Simulation summary

We ran r2SCAN ΔSCF on r2SCAN+rVV10 geometries on a Mo atom (in Cl3Mo; bonded to 3 Cl, and to 2 O of the surface) of the adsorbed product of the step O-H* + O-MoCl4* → (O)2MoCl3* + HCl (earlier: MoCl5 binds at O-H and loses Cl as HCl) on amorphous SiO2 with 4.1 OH per nm² (coverage 0.69 per nm²) (remark: not checked against measurements; one small patch, and a learned potential made the glass; the surface is metastable, as it has a lower form; the product may have lower forms; about the mean of a spin-split line; functionals disagree widely; less sure for a transition metal in a compound) and found that its initial-state part of the Mo 3d5/2 shift (relative to Mo bonded to 6 C in gaseous hexacarbonylmolybdenum) is 4.31 eV.